| formula | symmetry | method | result |
|---|---|---|---|
| Pt$_4$Sn$_4$Sr$_3$ | I$\bar{4}$3m, cubic | r²SCAN | plasma frequency 3.31 eV; rms Fermi velocity 4.34 ×10⁵ m/s; resistivity times mean free path 20.4 ×10⁻¹⁶ Ω m² |
| AuCuGa | P4$_2$/mmc, tetragonal | r²SCAN | plasma frequency 6.66 eV; rms Fermi velocity 10.5 ×10⁵ m/s; resistivity times mean free path 12.1 ×10⁻¹⁶ Ω m²; lowest plasma frequency 6.39 eV; highest plasma frequency 6.79 eV; resistivity times mean free path along best axis 11.5 ×10⁻¹⁶ Ω m² |
| Ca2NiAl3 | P63/mmc | r²SCAN | plasma frequency 3.35 eV; rms Fermi velocity 4.23 ×10⁵ m/s; resistivity times mean free path 21.1 ×10⁻¹⁶ Ω m²; lowest plasma frequency 2.47 eV; highest plasma frequency 3.71 eV; resistivity times mean free path along best axis 18.9 ×10⁻¹⁶ Ω m² |
| Au$_4$CaInMg$_2$ | R$\bar{3}$m, rhombohedral | r²SCAN | plasma frequency 6.17 eV; rms Fermi velocity 9.64 ×10⁵ m/s; resistivity times mean free path 12.9 ×10⁻¹⁶ Ω m²; lowest plasma frequency 6.03 eV; highest plasma frequency 6.23 eV; resistivity times mean free path along best axis 12.6 ×10⁻¹⁶ Ω m² |
| Au$_3$SbSn$_5$ | P2/m, monoclinic | r²SCAN | plasma frequency 4.36 eV; rms Fermi velocity 7.68 ×10⁵ m/s; resistivity times mean free path 21.6 ×10⁻¹⁶ Ω m²; lowest plasma frequency 3.14 eV; highest plasma frequency 5.62 eV; resistivity times mean free path along best axis 13.5 ×10⁻¹⁶ Ω m² |
| FeRu$_5$ | Amm2, orthorhombic | r²SCAN | plasma frequency 4.24 eV; rms Fermi velocity 3.53 ×10⁵ m/s; resistivity times mean free path 11.1 ×10⁻¹⁶ Ω m²; lowest plasma frequency 3.80 eV; highest plasma frequency 4.90 eV; resistivity times mean free path along best axis 8.57 ×10⁻¹⁶ Ω m² |
| La$_5$N$_8$Zr$_3$ | R$\bar{3}$m, rhombohedral | r²SCAN | plasma frequency 4.56 eV; rms Fermi velocity 7.01 ×10⁵ m/s; resistivity times mean free path 17.2 ×10⁻¹⁶ Ω m²; lowest plasma frequency 4.40 eV; highest plasma frequency 4.64 eV; resistivity times mean free path along best axis 16.7 ×10⁻¹⁶ Ω m² |
| Bi$_4$Pt$_3$Te$_2$ | P31m, trigonal | r2SCAN+rVV10 | plasma frequency 4.83 eV; rms Fermi velocity 7.90 ×10⁵ m/s; resistivity times mean free path 17.8 ×10⁻¹⁶ Ω m²; lowest plasma frequency 4.37 eV; highest plasma frequency 5.04 eV; resistivity times mean free path along best axis 16.5 ×10⁻¹⁶ Ω m² |
| Ca$_{13}$Ir$_2$ | P$\bar{1}$, triclinic | r²SCAN | plasma frequency 2.26 eV; rms Fermi velocity 3.11 ×10⁵ m/s; resistivity times mean free path 32.7 ×10⁻¹⁶ Ω m²; lowest plasma frequency 2.10 eV; highest plasma frequency 2.38 eV; resistivity times mean free path along best axis 30.5 ×10⁻¹⁶ Ω m² |
| AlHfNi$_2$ | P6$_3$/mmc, hexagonal | r²SCAN | plasma frequency 4.51 eV; rms Fermi velocity 4.21 ×10⁵ m/s; resistivity times mean free path 11.0 ×10⁻¹⁶ Ω m²; lowest plasma frequency 3.62 eV; highest plasma frequency 4.89 eV; resistivity times mean free path along best axis 9.49 ×10⁻¹⁶ Ω m² |
| Ca$_2$Ga$_2$Ni$_3$ | C2/m, monoclinic | r²SCAN | plasma frequency 4.15 eV; rms Fermi velocity 4.78 ×10⁵ m/s; resistivity times mean free path 14.7 ×10⁻¹⁶ Ω m²; lowest plasma frequency 2.32 eV; highest plasma frequency 5.37 eV; resistivity times mean free path along best axis 10.0 ×10⁻¹⁶ Ω m² |
| Fe$_2$O$_7$Sc$_2$ | Fd$\bar{3}$m, cubic | r2SCAN+U | plasma frequency 2.25 eV; rms Fermi velocity 3.62 ×10⁵ m/s; resistivity times mean free path 37.0 ×10⁻¹⁶ Ω m²; spin polarisation of current 100 % |
| Nb$_2$Se$_4$V | C2/m, monoclinic | r²SCAN | plasma frequency 1.59 eV; rms Fermi velocity 2.52 ×10⁵ m/s; resistivity times mean free path 52.8 ×10⁻¹⁶ Ω m²; lowest plasma frequency 1.01 eV; highest plasma frequency 2.17 eV; resistivity times mean free path along best axis 32.0 ×10⁻¹⁶ Ω m² |
| Ag$_2$GaY$_8$ | C2/m, monoclinic | r²SCAN | plasma frequency 1.52 eV; rms Fermi velocity 2.06 ×10⁵ m/s; resistivity times mean free path 46.8 ×10⁻¹⁶ Ω m²; lowest plasma frequency 1.43 eV; highest plasma frequency 1.64 eV; resistivity times mean free path along best axis 42.6 ×10⁻¹⁶ Ω m² |
| Ga$_3$Ge$_2$RhScY$_2$ | Amm2, orthorhombic | r²SCAN | plasma frequency 2.78 eV; rms Fermi velocity 4.80 ×10⁵ m/s; resistivity times mean free path 31.5 ×10⁻¹⁶ Ω m²; lowest plasma frequency 2.58 eV; highest plasma frequency 3.08 eV; resistivity times mean free path along best axis 23.6 ×10⁻¹⁶ Ω m² |
| Fe$_3$Ir$_2$Ni$_3$ | Immm, orthorhombic | r²SCAN | plasma frequency 3.77 eV; rms Fermi velocity 2.68 ×10⁵ m/s; resistivity times mean free path 10.6 ×10⁻¹⁶ Ω m²; lowest plasma frequency 1.89 eV; highest plasma frequency 4.45 eV; resistivity times mean free path along best axis 7.74 ×10⁻¹⁶ Ω m² |
| BiCaO$_3$ | R$\bar{3}$, rhombohedral | r²SCAN | plasma frequency 0.56 eV; rms Fermi velocity 1.50 ×10⁵ m/s; resistivity times mean free path 245 ×10⁻¹⁶ Ω m²; lowest plasma frequency 0.17 eV; highest plasma frequency 0.67 eV; resistivity times mean free path along best axis 169 ×10⁻¹⁶ Ω m² |
| As$_3$C$_3$Ta$_4$V$_2$ | C2/c, monoclinic | r²SCAN | plasma frequency 2.35 eV; rms Fermi velocity 2.46 ×10⁵ m/s; resistivity times mean free path 23.8 ×10⁻¹⁶ Ω m²; lowest plasma frequency 2.22 eV; highest plasma frequency 2.41 eV; resistivity times mean free path along best axis 22.3 ×10⁻¹⁶ Ω m² |
| CrTiW$_4$ | C2/m, monoclinic | r²SCAN | plasma frequency 5.16 eV; rms Fermi velocity 5.47 ×10⁵ m/s; resistivity times mean free path 11.0 ×10⁻¹⁶ Ω m²; lowest plasma frequency 4.95 eV; highest plasma frequency 5.37 eV; resistivity times mean free path along best axis 10.1 ×10⁻¹⁶ Ω m² |
| PdSSc$_2$ | Cmcm, orthorhombic | r²SCAN | plasma frequency 3.89 eV; rms Fermi velocity 4.74 ×10⁵ m/s; resistivity times mean free path 16.9 ×10⁻¹⁶ Ω m²; lowest plasma frequency 1.82 eV; highest plasma frequency 4.61 eV; resistivity times mean free path along best axis 12.3 ×10⁻¹⁶ Ω m² |
| KPb2 | P63/mmc | r²SCAN | plasma frequency 4.33 eV; rms Fermi velocity 8.13 ×10⁵ m/s; resistivity times mean free path 21.9 ×10⁻¹⁶ Ω m²; lowest plasma frequency 4.06 eV; highest plasma frequency 4.46 eV; resistivity times mean free path along best axis 21.7 ×10⁻¹⁶ Ω m² |
| Y2NbIr3 | P63/mmc | r²SCAN | plasma frequency 3.50 eV; rms Fermi velocity 3.68 ×10⁵ m/s; resistivity times mean free path 15.8 ×10⁻¹⁶ Ω m²; lowest plasma frequency 3.39 eV; highest plasma frequency 3.71 eV; resistivity times mean free path along best axis 14.8 ×10⁻¹⁶ Ω m² |
| Co$_6$Hf$_3$P$_5$ | Pmmn, orthorhombic | r²SCAN | plasma frequency 2.11 eV; rms Fermi velocity 2.11 ×10⁵ m/s; resistivity times mean free path 26.2 ×10⁻¹⁶ Ω m²; lowest plasma frequency 1.57 eV; highest plasma frequency 2.48 eV; resistivity times mean free path along best axis 20.6 ×10⁻¹⁶ Ω m² |
| InTi$_5$Zn$_2$ | I4/mmm, tetragonal | r²SCAN | plasma frequency 2.83 eV; rms Fermi velocity 2.99 ×10⁵ m/s; resistivity times mean free path 19.9 ×10⁻¹⁶ Ω m²; lowest plasma frequency 1.37 eV; highest plasma frequency 3.33 eV; resistivity times mean free path along best axis 14.8 ×10⁻¹⁶ Ω m² |